crystal  symmetry  case  method  result  experimental value
Mg₃S₂Se  P3m1, no. 156  bromine-on-sulfur substitution (Br_S) (site 2 of 2), 1/8 substitution  DFT (r2SCAN)  lattice parameter along the a axis 4.100 Å; unit-cell parameter c 10.04 Å; ⟨d_NN⟩ (dopant site, 4-fold coordination) 2.871 Å; ΔV_atom/V_atom 2.643 %  -
rock-salt sodium fluoride  -  -  DFT-PBEsol  lattice parameter along the a axis 4.628 Å  a = 4.62 Å (cubic)
BSb  F-43m  -  DFT-PBE  lattice parameter along the a axis 5.273 Å; D_calc 6.008 g/cm^3; nearest-neighbor distance averaged over all atoms 2.283 Å; average bond length from B to its 4 closest atoms 2.283 Å  -
SSeW  P3̄m1, no. 164  -  PBE+D3(BJ)  lattice parameter along the a axis 3.214 Å; unit-cell parameter c 12.46 Å; D_calc 8.787 g/cm^3; nearest-neighbor distance averaged over all atoms 2.452 Å; mean interlayer distance 6.229 Å  -
Al₄As₃P  P4̄3m, no. 215  -  DFT-PBEsol  lattice parameter along the a axis 5.627 Å  -
Na4Cl3Br  Immm  Mg substituting for Na (site 1 of 3), under -0.75% of biaxial strain in the (100) plane, 12.5% Mg  DFT-PBE  lattice parameter along the a axis 5.738 Å; unit-cell edge length b 5.911 Å; unit-cell parameter c 11.45 Å; ⟨d_NN⟩ (dopant site, 6-fold coordination) 2.828 Å; ΔV_atom/V_atom 1.324 %  -
BeO₄Te  I4̄, no. 82  -  DFT (r2SCAN)  lattice parameter along the a axis 4.911 Å; unit-cell parameter c 7.373 Å  -
InN₆Sc₂Y₃  P2/m, no. 10  -  DFT (r2SCAN)  lattice parameter along the a axis 5.811 Å; unit-cell edge length b 3.362 Å; unit-cell parameter c 8.209 Å; D_calc 5.753 g/cm^3; nearest-neighbor distance averaged over all atoms 2.329 Å; average bond length from In to its 6 closest atoms 2.435 Å  -